DFT results

SevenNet-l3i5 (machine-learned potential) gives Ti3NbCN3 (Pmm2) an atomic volume of 10.1 Å3/atom. MN15-L predicts that InGa5N6 (P31m) has a calculated band-gap energy of 1.75 eV. DFT (PBEsol) predicts that NaInTe2 (P-4m2) has a Voigt–Reuss–Hill shear modulus of 3.27 GPa, a Young's modulus (Voigt–Reuss–Hill average) of 9.39 GPa and a Hill-averaged Poisson ratio of 0.437. hybrid DFT (HSE06) gives V2RhGa (P4/mmm) (remark: doubtful) a ⟨vF⟩ of 4.089 10⁵ m/s.